{"formula": "third transition state in the aqueous cleavage of the Si-O bond of SiF-O at a corner of the cage Si4O6, whose other corners bear H (a cluster model of SiO2) by water", "case": "3 further explicit waters, in pure water, associative path; at this point: Si-O breaks and H transfer", "xc": "B3LYP-D4/C-PCM", "r(Si–O_leaving) [Å]": 2.016, "absolute value of the imaginary frequency [cm^-1]": 568}
{"formula": "amorphous Ta2O5 with 4.7 OH per nm²", "case": "reaction O-H* + HfCp2Cl2 → O-Hf(C5H5)Cl2* + CpH (HfCp2Cl2 = dichlorobis(cyclopentadienyl)hafnium), 1.27 nm² cell, gas at 10 Pa", "xc": "transition-state theory on rev-vdW-DF2//r2SCAN+rVV10", "remark": "this method missed its lab check on sticking probabilities; one patch of a glass that a learned potential made; the slab has a lower form; with estimated vibrations", "log10 of net reaction events per site per second at 150 °C, disregarding competing reactions": -0.4, "log10 of net reaction events per site per second at 250 °C, disregarding competing reactions": -0.7, "log10 of net reaction events per site per second at 350 °C, disregarding competing reactions": -1.0, "log10 of net reaction events per site per second at 450 °C, disregarding competing reactions": -1.2}
{"formula": "Cl-passivated Ge(111)", "case": "reaction PH3(g) + Cl* → PH2* + HCl(g) (exchange with a surface group; the two bonds swap partners) at a surface Ge atom, 1.25 nm² surface cell", "xc": "r2SCAN+rVV10", "remark": "not checked against measurements", "precursor-state adsorption energy before reaction (negative = bound) [eV]": -0.11, "net reaction energy including product desorption, from separated reactants to separated products [eV]": 0.13, "energy change from separated reactants to products still adsorbed on the surface [eV]": -0.05, "desorption energy of the gas-phase product [eV]": 0.18}
{"formula": "rhombohedral SrCu₂Ga", "sg": "R-3m", "xc": "r2SCAN with spin–orbit coupling + Boltzmann transport", "remark": "the same calculation in r2SCAN missed its lab check", "electron mean free path λ along a at 295 K, from the ρλ product and the phonon-limited resistivity [nm]": 9.04, "phonon-limited electron mean free path at 295 K along the c axis, calculated as ρλ divided by the phonon-limited resistivity [nm]": 4.98, "current-weighted electron mean free path along the a axis at 295 K [nm]": 9.67, "current-weighted electron mean free path along the c axis at 295 K [nm]": 7.10}
{"formula": "hexagonal ruthenium metal (Ru)", "sg": "P6₃/mmc", "case": "P replacing Ru at the coherent twin interface with (10-12) twin plane", "xc": "PBEsol on r2SCAN geometries", "remark": "not checked against measurements; the reference site may not be converged", "ΔE_seg (smaller-volume site in the fault plane, negative = segregation favored) [eV]": -1.560}
{"formula": "rhodium monovacancy on the mixed aluminum–rhodium termination of CsCl-type RhAl(211)", "case": "non-reconstructed surface", "xc": "DFT-PBEsol", "remark": "the same calculation in r2SCAN missed its lab check on pure metals' adatoms; this ideal face wouldn't be stable in equilibrium", "migration barrier parallel to [01-1] [eV]": 2.50, "migration energy barrier transverse to [01-1] [eV]": 3.21}
{"formula": "c-boron arsenide", "case": "at 300 K within the relaxation time approximation", "xc": "HSE06 (partly with r2SCAN force constants) + Boltzmann transport (3- and 4-phonon and isotope scattering)", "phonon mean free path (MFP) at which cumulative κ reaches 10% of the total [nm]": 510, "phonon mean free path (MFP) at which cumulative κ reaches 50% of the total [nm]": 980, "phonon mean free path (MFP) at which cumulative κ reaches 90% of the total [nm]": 1700}
{"formula": "zb-AlN:Ca,Si with Ca on 8.33% and Si on 8.33% of cation sites", "case": "fully relaxed, single Al₄₀Ca₄Si₄N₄₈ SQS", "xc": "HSE06 on r2SCAN+rVV10 geometries", "remark": "not checked against measurements", "total energy difference with respect to the wurtzite phase [meV per formula unit]": 32.1}
{"formula": "hydroxylated cubic bixbyite In₂O₃(111) (3.4 bridging OH/nm²)", "case": "C atom (in C2H5S; bonded to 2 H, C and S) of the adsorbed product of the step OH* + EtSH → SEt* + H2O, areal coverage of 0.56 per square nanometer", "xc": "HSE06 ΔSCF on r2SCAN+rVV10 geometries", "remark": "its lab check passed, but had no case like this; the product may have lower forms", "BE(C 1s) relative to E_vac of the surface prior to adsorption (single-line experimental calibration) [eV]": 289.65}
{"formula": "hydrogenated silicon nitride glass (SiN:H, H atomic fraction 20%) represented by Si₄₄N₆₂H₂₆", "case": "one H2O molecule, at the migration bottleneck of one glass model, centred 0.76 Å from the nearest atom before gas insertion, tightest contact 1.76 Å from guest H to host H", "xc": "rev-vdW-DF2 on r2SCAN+rVV10 geometries", "remark": "not checked against measurements; the glass is a bond-switching model; for the intact gas, which may also react with the glass; the gas reacts beyond the saddle", "activation energy for permeation, from the gas phase to the top of the easiest path through the glass [eV]": 2.74, "diffusion barrier (highest point on the lowest-barrier path through the glass, relative to the lowest-energy site) [eV]": 3.60}
{"formula": "the gas-phase reaction CH3N(CH3)CHCHN(CH3)CH3 → 2 CH3N(CH)CH3", "xc": "ωB97M-V//PBE0-D3(BJ)", "remark": "not checked against measurements", "298 K enthalpy of reaction [kJ/mol]": 348.6}
{"formula": "V_O + H near the interface of a-HfO₂ on a-InGaZn₄O₇", "case": "0.6 Å deep in a-InGaZn₄O₇, measured from interface 1", "xc": "DFT (r2SCAN)", "remark": "one site in one model; a nearby site is lower; a lower state of another sort isn't counted; includes a wider rearrangement of the stack; a lower structure may be missing; the passivant doesn't stay bonded at the defect; binding against interstitial H probably comes from the glass's unlike sites, not an attraction; its depth differs with its charge; not checked against measurements", "binding energy of H relative to interstitial H at 5.8 Å into the amorphous InGaZn₄O₇, positive for bound, E_F at the a-InGaZn₄O₇ midgap [eV]": 1.49}
{"formula": "theta-aluminum oxide", "case": "N_O, charge +2, spin 1/2, on the O site with 3 Al at a mean 1.83 Å, about C1 symmetry, nucleus: Al with 4 O at 1.72 to 1.85 Å, 2.7 Å from the atom with the most spin", "xc": "hybrid DFT (HSE06)", "aluminum-27 nuclear quadrupole coupling eQV_zz/h [MHz]": 13.6, "electric field gradient asymmetry parameter": 0.31, "spin density integrated over the atom's Voronoi cell [electrons]": 0.001, "net p-electron spin within the atom's projector augmented-wave sphere [electrons]": -0.001, "d-projected spin magnetization within the atom's PAW sphere [electrons]": 0.001}
{"formula": "pair of neutral Au and Pb atoms in vacuum", "case": "pair energy minus the sum of the isolated-atom energies, lowest state found", "xc": "scalar-relativistic LDA", "remark": "not checked against measurements; lacks spin-orbit coupling, which matters here", "V(r = 1.2 Å) [eV]": 164.4, "V(r = 1.3 Å) [eV]": 106.8, "V(r = 1.4 Å) [eV]": 68.62, "V(r = 1.5 Å) [eV]": 43.45, "V(r = 1.6 Å) [eV]": 26.60, "V(r = 1.8 Å) [eV]": 8.362}
{"formula": "monoclinic zirconium dioxide", "sg": "P2₁/c", "case": "oxygen vacancies, four-coordinate oxygen site, q = +2, without phonon-carrier scattering, defect density 1 × 10²⁰ cm⁻³, orientational average", "xc": "r2SCAN + T-matrix and Boltzmann transport", "remark": "this method missed its lab check on dopants that give free carriers; the defect's scattering is probably a little low; the host's anharmonic force constants fit less well than usual; a lower structure may have been missed; this charge state may not be the stable one", "relative reduction in κ_ph (300 K) [%]": 17, "defect contribution to the thermal resistivity at 300 K [m K/kW]": 18}
{"formula": "an isolated pair of neutral P and Xe atoms", "case": "lowest electronic state found, positive if the Xe end is positive", "xc": "scalar-relativistic r2SCAN", "dipole moment μ at an interatomic distance of 1.2 Å [D]": 1.86, "dipole moment μ at an interatomic distance of 1.3 Å [D]": 1.99, "dipole moment μ at an interatomic distance of 1.4 Å [D]": 2.28, "dipole moment μ at an interatomic distance of 1.5 Å [D]": 2.60, "dipole moment μ at an interatomic distance of 1.6 Å [D]": 2.90, "dipole moment μ at an interatomic distance of 1.8 Å [D]": 3.34}
{"formula": "amorphous indium gallium zinc oxide with an atomic ratio of In:Ga:Zn = 1:2:1", "case": "Ga atom (bonded to 5 O at 1.86 to 2.28 Å), pristine structure from quench run 1", "xc": "HSE06 on r2SCAN geometries", "remark": "such values missed their lab check; a learned potential made the glass", "C_Q(⁷¹Ga) [MHz]": -13.2}
{"formula": "the reaction SiHCl* → SiCl* + H* on Sc/Si-terminated ScSi(010) (axes c < a < b)", "xc": "r2SCAN+rVV10//rev-vdW-DF2", "remark": "not checked against measurements; a bond is so stretched that an adsorbate may be little more than its pieces", "ΔE_rxn (species adsorbed separately) [eV]": -0.71}
{"formula": "AlCl₃* on bixbyite Y₂O₃(111) fluorinated to 9.3 F per nm²", "case": "coverage 0.52 × 10¹⁴ cm⁻², molecular state", "xc": "ωB97M-V//r2SCAN+rVV10", "remark": "not checked against measurements; one of several forms of this termination; counts from the monomer, though the vapour can be largely dimers", "adsorption energy E_ads (negative = exothermic) [eV]": -3.35}
{"formula": "gas-phase ion-pair formation e⁻ + Mo(CO)3(CNMe) → Mo(CO)2(CNMe)⁻ + CO⁺ + e⁻", "case": "CNMe: methyl isocyanide", "xc": "ωB97M-V//ωB97X-D3(BJ)", "remark": "not checked against measurements", "reaction threshold energy from thermochemistry at 0 K [eV]": 15.16}
{"formula": "Si3N4 on the polar faces of Al0.25Ga0.75N", "case": "Si atom (bonded to 4 N at 1.72 to 1.94 Å; 0.0 Å from the defect's centre; 0.6 Å into the amorphous Si3N4 from the interface at the N face (000-1) of Al0.25Ga0.75N) at a Si dangling bond (backed by three N) (charge +1; 0.6 Å into the amorphous Si3N4 from the interface at the N face (000-1) of Al0.25Ga0.75N) in a stack", "xc": "PBEsol ΔSCF on HSE06 geometries", "remark": "atoms' shifts narrowly missed their lab check; one small model of the interface; the frozen core made Si's shifts 12% too large in test molecules", "core-level shift (CLS) of Si 2p from its mean binding energy inside the pristine (defect-free) amorphous Si₃N₄ [eV]": 0.80, "Si 2p initial-state shift with respect to the average binding energy in the interior of the amorphous Si₃N₄ without the defect [eV]": 0.99, "ΔBE(Si 2p), final-state component, w.r.t. avg. BE inside defect-free a-Si₃N₄ [eV]": -0.19}
{"formula": "the reaction MoO2Br* → MoO2* + Br* on Mo(111)", "xc": "harmonic transition-state theory on rev-vdW-DF2", "remark": "this method missed its lab check on barriers", "log10 of the rate constant of the forward reaction in s⁻¹ at 200 °C": 10.3, "log10 of the rate constant of the forward reaction in s⁻¹ at 300 °C": 10.7, "log10 of the rate constant of the forward reaction in s⁻¹ at 400 °C": 11.0, "log10 of the site-normalized backward rate constant in s⁻¹ at unit coverages, 300 °C": 8.4}
{"formula": "free-standing (101) slab of polar orthorhombic (Pca21) HfO₂ with 8 cation layers", "case": "polarization along c, H₂O adsorbed on both sides, 1 per side per 36 Å² surface cell", "xc": "r2SCAN+rVV10", "remark": "the same calculation in HSE06 missed its lab check; it may have no barrier to the lower form; sensitive to the arrangement of H; only metastable; the k-mesh can miss a band edge", "ionization energy from the bulk VBM at the positive polar surface [eV]": 5.88, "bulk-based ionization potential (IP) of the negative polar face [eV]": 8.14}
{"formula": "a-InGaZnO (In:Ga:Zn = 1:3:2) with one O atom replaced by N", "case": "O site originally coordinated by two Ga (1.86, 1.89 Å) and one In (2.19 Å), Fermi level at the CBM, referenced to ½N₂ and ½O₂", "xc": "HISS", "remark": "a learned potential made the glass; not checked against measurements, and a related check on crystals missed; one site in one model", "formation energy of the defect in the -1 charge state [eV]": 3.19}